When ordered Mg<sub>0.5</sub>Cd<sub>0.5</sub>GeP<sub>2</sub> in #82 is calculated with r2SCAN+rVV10, the ΔH<sub>f</sub> is -0.27 eV per atom. We ran HSE06 on Al5As3Se3 in Cm and found that its ΔH<sub>f</sub> is -0.77 eV per atom. When Ba2N2Br in C2/c is calculated with r2SCAN, the ΔH<sub>f</sub> is -1.33 eV per atom. When BiScO4 in P2/c is calculated with r2SCANh, the ΔH<sub>f</sub> is -2.13 eV per atom. When SrTh<sub>3</sub>Bi<sub>4</sub> intermetallic in #65 is calculated with r2SCAN+rVV10, the ΔH<sub>f</sub> is -0.88 eV per atom. We ran r2SCAN on Mn<sub>6</sub>Ga<sub>2</sub>C (manganese gallium carbide) in #225 and found that its ΔH<sub>f</sub> is -0.16 eV per atom. We ran r2SCAN on NbWB<sub>2</sub> (niobium tungsten boride) in #38 and found that its ΔH<sub>f</sub> is -0.64 eV per atom. We ran r2SCAN on AuInS<sub>2</sub> (gold indium sulfide) in #194 and found that its ΔH<sub>f</sub> is -0.54 eV per atom.